First-principles data

[HSE06+D3(BJ)] ZnIn2Se4 (space group I-4), (001) biaxial strain, ε = +2%: calculated E_g (direct) = 1.951 eV; vs experimental value: unstrained ZnIn2Se4 (thiogallate, I-4): smallest direct gap 1.82 eV (300 K, optical)
[PBEsol] TaWSe4, sheet: E_form = -0.61 eV atom⁻¹